Calculated properties

| crystal | space group | system | theory | remark | activation energy for migration in the (001) plane neglecting zero-point energy [eV] | (001) in-plane migration barrier with zero-point correction [eV] |
|---|---|---|---|---|---|---|
| HfB2 | P6/mmm | migration of the N interstitial | r2SCAN meta-GGA | not checked against measurements; a lower path may have been missed | 1.23 | 1.22 |